Simulation summary

[DFT-PBEsol] HfVSe4, two-dimensional structure: length of lattice vector a = 3.515 Å, unit-cell edge length b = 6.104 Å, average nearest-neighbor distance ⟨d_NN⟩ = 2.540 Å, vertical distance between the top and bottom atoms = 3.227 Å
[DFT-PBEsol] Y3Sc2InN6 (Cm): reciprocal of the direction-averaged inverse hole effective mass = 0.387 m_0